DFT results

We ran GGA-PBE on I_Te (site 1 of 2) in Se2 Te3 Zn5 in F222, #22 (substitution level 1/9) and found that its ΔE_sub is 1.07 eV.
We ran r2SCAN+SOC on F substituting for C in Nb4WCN4 in P3m1 (1 in 4) (remark: doubtful: it includes the strain energy of another functional's geometry) and found that its ΔE_sub is -1.08 eV.
We ran PET-OMat-S (machine-learned potential) on Ag_Al in Al1 Zn1 in P-6m2, #187 (substitution level 1/18) and found that its ΔE_sub is -0.07 eV.
When Pb_Ga (site 2 of 3) in As1 Ga6 N5 in P31m, #157 (substitution level 1/18) is calculated with GGA-PBEsol (remark: doubtful: it includes the strain energy of another functional's geometry), the ΔE_sub is 3.16 eV.
We ran PET-OMat-S (machine-learned potential) on Re_Mo (next to 5 S and 1 Se) in Mo1 S3 Se1 W1 in Cm, #8 (substitution level 1/4) (remark: doubtful: it includes the strain energy of another functional's geometry) and found that its ΔE_sub is 1.43 eV.
We ran rev-vdW-DF2 on Ta_W in Mo1 Se4 W1 in P-6m2, #187 (substitution level 1/4) and found that its ΔE_sub is -0.66 eV.
When Ga substituting for Ti in TiO2 in Fd-3m (1 in 8) is calculated with PET-OMat-S (machine-learned potential), the ΔE_sub is 5.76 eV.
We ran BLYP on Ge substituting for Al in LiRhAl2 in Fm-3m (1 in 16) (remark: doubtful: it includes the strain energy of another functional's geometry) and found that its ΔE_sub is 1.09 eV.
We ran PET-OMat-S (machine-learned potential) on Te_Se (next to 3 Nb) in Mo1 Nb1 Se4 in P-6m2, #187 (substitution level 1/16) (remark: doubtful: it includes the strain energy of another functional's geometry) and found that its ΔE_sub is 0.75 eV.
We ran PBE+rVV10L on Zn_Ga (site 2 of 2) in Al1 Ga1 N2 in P3m1, #156 (substitution level 1/8) (remark: doubtful: it includes the strain energy of another functional's geometry) and found that its ΔE_sub is 2.35 eV.
When Ti substituting for Sc (site 1 of 2) in Sc3In2N5 in Immm (1 in 9) is calculated with LDA, the ΔE_sub is 1.18 eV.
When Ge_In (site 2 of 2) in B2 In1 N3 in P3m1, #156 (substitution level 1/8) is calculated with r2SCAN+D3(BJ), the ΔE_sub is -1.69 eV.
When Pd_Cu in Bi1 Co2 Cu1 O4 in P-1, #2 (substitution level 1/4) is calculated with GGA-PBE (remark: doubtful: it includes the strain energy of another functional's geometry), the ΔE_sub is -0.44 eV.
When Sc_Y in half-Heusler YPtSb (substitution level 1/8) is calculated with PW91 (remark: doubtful: it includes the strain energy of another functional's geometry), the ΔE_sub is 0.25 eV.
When W substituting for Sb in TaSbO5 in Amm2 (1 in 4) is calculated with r²SCAN (remark: doubtful: it includes the strain energy of another functional's geometry), the ΔE_sub is -2.33 eV.
We ran GGA-PBEsol on Se_Cl in Cl4 Li2 Zn1 in I41/amd, #141 (substitution level 1/16) and found that its ΔE_sub is 2.95 eV.
We ran rev-vdW-DF2 on Al_Sn in Mg1 O3 Sn1 in R3m, #160 (biaxially strained by +2% in the ordered crystal's own (0001) plane, 1 out of 7) and found that its ΔE_sub is -1.94 eV.
When Mo_Ta (site 2 of 2) in N4 Ta3 W1 in P-6m2, #187 (substitution level 1/12) is calculated with PET-MAD-S 1.6 (machine-learned potential), the ΔE_sub is 1.75 eV.
When Bi_Te (site 1 of 4) in Ge1 Te4 Zr1 in Cmc21, #36 (substitution level 1/24) is calculated with PET-OMAD-S+D3(BJ) (machine-learned potential), the ΔE_sub is 0.74 eV.
We ran PET-OMat-S (machine-learned potential) on Cl substituting for Se (site 4 of 5) in a sheet of Sn3SSe5 (1 in 15) and found that its ΔE_sub is -1.13 eV.
We ran PET-OMAD-S (machine-learned potential) on B substituting for Si in stannite Cu2HgSiTe4 in I-42m (1 in 4) and found that its ΔE_sub is 0.89 eV.
We ran r²SCAN on In_Cd in Cd1 Pb1 Ti2 in Pmmm, #47 (substitution level 1/8) (remark: doubtful: it includes the strain energy of another functional's geometry) and found that its ΔE_sub is -0.37 eV.
We ran MACE-MPA-0 (machine-learned potential) on Ga substituting for Si in KAlSiO4 in P31c (1 in 6) and found that its ΔE_sub is 4.82 eV.
When Sn_Al in Al1 Co4 Ti3 in Im-3m, #229 (substitution level 1/4) is calculated with GGA-PBEsol, the ΔE_sub is 1.14 eV.